Computed values

When the reaction O-Sb(OEt)2* + H2O + H2O → O-Sb(OH)(OEt)* + EtOH + H2O (co-reactant's ligand exchange; following O-H* + Sb(OEt)3 → O-Sb(OEt)2* + EtOH; the grafted Sb is bonded to one O of the surface) on hydroxylated α-cristobalite SiO2(101) with 4.9 single silanols per nm² (1.63 nm² surface cell) is calculated with rev-vdW-DF2//r²SCAN+rVV10 (remark: not checked against measurements), the co-adsorption energy of both molecules before reaction (negative if bound) is -1.28 eV, the reaction energy (from the separated reactants to the separated products) is 0.24 eV, the reaction energy (from the separated reactants to the separated products, at the best site found) is 0.12 eV, the reaction energy (from the separated reactants to the adsorbed products, before desorption) is -0.59 eV and the desorption energy of both gaseous products is 0.84 eV.

When a Mg dopant on a Ga site next to a B dopant on a Ga site in hexagonal GaN (charge 0, spin 1/2, about C1 symmetry, nucleus: Ga with 4 N at 1.92 to 1.94 Å, 1.94 Å from the atom with the most spin) is calculated with r²SCAN on HSE06 geometries, the quadrupole coupling eQVzz/h of ⁶⁹Ga is 11.2 MHz and the net spin on the atom (in its Voronoi cell) is -0.004 electrons.

We ran r²SCAN on r²SCAN+rVV10 geometries on an F atom (in FN; bonded to N) of reacted NF3 (split into FN (on Ge and Si), F (on Si) and F (on Ge)) on pristine Si0.5Ge0.5(100) with buckled dimers in a p(2×2) arrangement (coverage 0.82 × 10¹⁴ cm⁻²) (remark: one random arrangement of the alloy; other products may be lower; less sure, as electrons probably drifted into a level that the hole pulls down) and found that its Bader charge of F (with the core hole, counting its charge) is 0.10 e and its adsorbate's gain of Bader electrons with the core hole (which overstates the charge transfer) is 0.56.

We ran HSE06 ΔSCF on an O atom (bonded to 1 Si at 1.60 Å and 1 Ga at 1.83 Å with an angle of 126°; 5.1 Å from the defect's centre; 0.9 Å into the amorphous SiO2 from the interface) at an N vacancy (charge -1; 3.4 Å into the GaN from the interface) in a stack of SiO2 on GaN(1-100) (remark: atoms' shifts narrowly missed their lab check; one small model of the interface) and found that its core-level O 1s binding-energy shift (relative to the same atom without the defect) is -0.48 eV.